## TiHf₂C₂N (space group #107)
MACE-MPA-0 (machine-learned potential) results
energy of formation: -1.27 eV/atom

## NaO (space group P-62m), -2.4% biaxial strain in the (11-20) plane, other dimensions held
PBE0@PBE results
calculated smallest direct gap: 5.194 eV

## YGa3InN5 (space group Imm2)
PBE results
hole mass (harmonic mean over directions): 0.542 m_e

## PdCo5 (space group P-6m2), +1.2% biaxial strain in the (11-20) plane
MEAM (force field) results
energy relative to the unstrained cell: 3.791 meV/atom
mean in-plane stress, positive in tension: 4.233 GPa